Simulation summary

Formula  Space group  System  Functional  Result  lab value
Sn2C  I41/amd  -  PBE+D3(BJ)  E_f 1.06 eV/atom  -
hexagonal diamond (carbon)  -  at a pressure of 6 GPa  GW (G0W0@PBEsol)  theoretical smallest direct gap 6.666 eV  C (diamond, Fd-3m) at ambient pressure: smallest direct gap = 7.4 eV (300 K)